Calculated properties

compound; symmetry; system; functional; result
ordered Ge1.5Si1.5N4; P-6, hexagonal; +1.6% biaxial strain parallel to (0001); DFT-PBEsol; V/N 11.7 Å3/atom
Al4GeSiS10; Pmn21, orthorhombic; +0.8% biaxial strain parallel to (001); PET-OMat-S (machine-learned potential); "energy difference ΔE with respect to the unstrained lattice 0.900 meV/atom; ⟨σ_∥⟩ (tension positive) 0.820 GPa"